DFT results

rhombohedral ordered ZnS0.5Se0.5 (R3m, #160) by Stillinger-Weber (force field) => cell volume per atom 21.3 Å^3/atom
cubic barium stannate (Pm-3m, #221) by vdW-DF2 => calculated electronic band gap 0.00 eV [measured: band gap = 3.0 eV (cubic perovskite, indirect, approximate)]
orthorhombic HfNbO8Ti2 (Cmm2, #35) by DFT-PBEsol => E_f -3.13 eV per atom
monoclinic GeN4SiZr (Cm, #8) by DFT-PBEsol => lowest zone-center optical phonon frequency (negative if imaginary) -47.59 cm^-1